Computed values

At the PBEsol ΔSCF on r2SCAN+rVV10 geometries level, a surface Mo atom (bonded to 10 Mo, and to C of the adsorbate; 0.1 Å above the adsorbate-free surface's top heavy atom; one of 2 alike) beside intact adsorbed SiMe3(NHSiMe3) on bare Mo(110) (coverage 0.89 per nm²) (remark: its lab check passed, but had no case like this) shows a core-level Mo 3d5/2 binding energy (from the Fermi level, calibrated to one measured line) of 227.72 eV and a core-level Mo 3d5/2 binding-energy shift (relative to the substrate's own line) of -0.18 eV.